| Formula | Symmetry | Theory | Static dielectric constant |
|---|---|---|---|
| LuCaPO | R-3m | DFT (PBEsol) | 18.2 |